O-vacancy center near the dielectric/semiconductor interface of HfO2/SiO2/s-Si0.5Ge0.5(001) (strained to Si), 0.7 Å into the amorphous SiO2 from interface 1, the upper (001) face of Si0.5Ge0.5 against SiO2, total charge 0, reaction: Si-Si + H2O → Si-OH + H-Si; r2SCAN+rVV10 (remark: one path at one site in one model; not checked against measurements); energy change from the isolated neutral site and gaseous H2O to the initial state: -0.38 eV; transition-state energy, ETS, with the bare neutral site and H2O in the gas phase as the energy zero: 0.43 eV; EFS − E(site⁰) − E(H2O, gas): -1.67 eV